Simulation summary

## HfSSe (P3m1, #156), isolated sheet, 3 monolayers
DFT-LDA results
direction-averaged hole mass m_h (harmonic mean): 0.192 mₑ

## thortveitite-type Mg2As2O7, (1 1 0) surface, 5.2 Å slab
HSE06@PBE results
remark: doubtful: differences from other cells or methods may come from unequal k-meshes, smearings or other settings
theoretical energy band gap: 5.02 eV